Calculated properties

## bare, distorted (100) surface of cubic TaN, C atom (bonded to 3 H and O) of intact adsorbed MeOH, coverage 0.65 per nm²
r2SCAN ΔSCF on r2SCAN+rVV10 geometries results
remark: not checked against measurements; the thin slab distorts; the surface is metastable, as it has a lower form; the slab is probably too thin, so it may be 0.4 eV off
core-level C 1s binding-energy shift (relative to C bonded to 3 H and O in gaseous MeOH, after adding the adsorbate-free surface's work function): -1.44 eV
initial-state part of the C 1s shift (relative to C bonded to 3 H and O in gaseous MeOH, after adding the adsorbate-free surface's work function): 1.14 eV
final-state (screening) part of the C 1s shift (relative to C bonded to 3 H and O in gaseous MeOH, after adding the adsorbate-free surface's work function): -2.58 eV

## amorphous In-Ga-Zn oxide (In:Ga:Zn = 2:1:2), O atom (bonded to 1 Ga and 2 Zn; 3.86 Å from the defect) at an O vacancy (charge +2; the missing O was bonded to 3 In and 1 Zn; nearest metals In at 2.1 Å, Zn at 2.1 Å, In at 2.3 Å, In at 2.7 Å and In at 3.3 Å)
HSE06 on r2SCAN geometries results
remark: such values missed their lab check; a learned potential made the glass
quadrupole coupling C_Q of ¹⁷O: 2.53 MHz

## cluster of 3 W atoms on Al(111), lowest form found, unreacted with the surface
RPBE results
remark: the same calculation in r2SCAN+rVV10 missed its lab check
binding energy per atom against isolated adatoms (positive if bound): 1.63 eV
energy per atom relative to the bulk metal: 2.41 eV
binding energy per atom against free atoms (positive if bound): 5.24 eV

## the gas-phase reaction AlH3(NEtMe2) + H2O → AlH2(OH)(NEtMe2) + H2
r2SCAN-D4//PBE0-D3(BJ) results
remark: not checked against measurements; the barrier from the reactants' complex may be much higher
activation enthalpy at 298 K (one step, from separated reactants): 14.4 kJ/mol

## an adlayer of NO on W(110), 1.14 nm² cell
rev-vdW-DF2 results
remark: at best metastable in rev-vdW-DF2
mean adsorption energy per adsorbate (negative if bound) (0.9 per nm²): -3.78 eV
mean adsorption energy per adsorbate (negative if bound) (3.5 per nm²): -3.83 eV
mean adsorption energy per adsorbate (negative if bound) (5.3 per nm²): -3.79 eV
mean adsorption energy per adsorbate (negative if bound) (17.6 per nm²): -2.14 eV

## HCHO adsorbed on Co(0001)
r2SCAN+rVV10//rev-vdW-DF2 results
remark: the same calculation in rev-vdW-DF2 missed its lab check
adsorption energy (negative if bound): -1.34 eV
formation energy (against CH4(g), H2O(g) and H2(g)): 1.27 eV

## pristine amorphous Al$_2$O$_3$, reaction SiMe3(NMe2) → SiMe3* + NMe2* (dissociative adsorption), 1.11 nm² cell
HSE06-D3(BJ)//r2SCAN+rVV10 results
remark: r2SCAN+rVV10 missed its lab check on barriers; one patch of a glass that a learned potential made
activation barrier (from the adsorbed state): 0.37 eV
transition-state energy (relative to the separated reactants): -1.61 eV
reverse barrier: 0.69 eV

## SiF2N(CH3)2 adsorbed on Si-terminated TaSi2(10-12)
rev-vdW-DF2 results
shortest bond from adsorbate N to surface Si: 1.93 Å
shortest bond from adsorbate Si to surface Ta: 2.59 Å
shortest bond from adsorbate Si to surface Si: 2.65 Å
C-N bond length within the adsorbate: 1.49 Å
N-Si bond length within the adsorbate: 1.92 Å
Si-F bond length within the adsorbate: 1.62 Å

## diamond cubic Si, Rh$_\text{Si}$ center, charge +1, atom: Si with 1 Rh at 2.33 Å and 3 Si at 2.37 Å, 2.3 Å from the defect
r2SCAN ΔSCF results
remark: such values missed their lab check; one k-point can split like atoms by about 0.3 eV; the frozen core may make Si's shifts 10 to 20% too large
core-level Si 2p binding-energy shift (relative to the perfect crystal): 0.36 eV
initial-state part of the Si 2p shift (relative to the perfect crystal): 0.49 eV
final-state (screening) part of the Si 2p shift (relative to the perfect crystal): -0.13 eV

## clean (111) facet of Cu, reaction Hf(NO3)4 → HfN4O12* (with its ring open) at a full inhibitor layer of acetic acid (bound by AcOH → C2H3O2* + ½ H2; 6.7 per nm²), less one molecule per cell,, 1.48 nm² cell, gas at 10 Pa
transition-state theory on rev-vdW-DF2//r2SCAN+rVV10 results
remark: not checked against measurements; the inhibitors move aside, over an unknown barrier; the top may be a constrained point on the way into the layer; with estimated vibrations
log10 of the net rate per site in s⁻¹, ignoring competing reactions (150 °C): -2.4
log10 of the net rate per site in s⁻¹, ignoring competing reactions (250 °C): -2.5
log10 of the net rate per site in s⁻¹, ignoring competing reactions (350 °C): -4.2

## amorphous HfO$_2$ sandwiched between two Ru(0001) electrodes, O atom (bonded to 3 Hf at 2.02 to 2.15 Å; 1.6 Å from the defect's centre; 3.1 Å into the amorphous HfO2 from the electrode's outer plane) at an O vacancy (2.2 Å into the amorphous HfO2 from the electrode's outer plane) in a stack
PBEsol ΔSCF on r2SCAN geometries results
remark: atoms' shifts narrowly missed their lab check; one small model of the interface; the stack has a lower, rebuilt form; includes a wider rearrangement of the stack; the shift's zero is unsure by a few tenths of an eV
core-level O 1s binding-energy shift (relative to the mean line 3 to 5.5 Å from the metal in the amorphous HfO2 without the defect): 0.02 eV
initial-state part of the O 1s shift (relative to the mean line 3 to 5.5 Å from the metal in the amorphous HfO2 without the defect): 0.28 eV
final-state (screening) part of the O 1s shift (relative to the mean line 3 to 5.5 Å from the metal in the amorphous HfO2 without the defect): -0.26 eV

## O_i in a-In-Ga-Zn-O (In:Ga:Zn = 2:1:1), at a site where it rests at charge 0 as a peroxide ion, with O bonded to In at 2.25 Å, In at 2.38 Å, In at 2.43 Å, and O bonded to In at 2.27 Å, Ga at 2.34 Å, In at 2.47 Å, Fermi level at the conduction band minimum, against ½O2
HSE06 (relaxed in HSE06) results
remark: a learned potential made the glass; not checked against measurements, and a related check on crystals missed; one site in one model; includes a lasting rearrangement of the glass
formation energy (charge -1): 0.19 eV
formation energy (charge -2): -0.82 eV